Formula; Case; Theory; Remark; Quadrupole coupling C_Q of ¹¹⁵In [MHz]
amorphous InGaZnO4 of low density (5.53 g/cm³); "In atom (bonded to 6 O; 3.55 Å from the defect) at interstitial H (charge -1; as a hydroxyl; nearest metals Zn at 2.5 Å, Zn at 2.5 Å, In at 2.6 Å, Ga at 2.7 Å and Ga at 2.9 Å)"; HSE06 on r²SCAN geometries; "such values missed their lab check, which had only other elements; a learned potential made the glass; metals trap two of the electrons, and in HSE06 such forms are almost never as stable as charge +1"; 235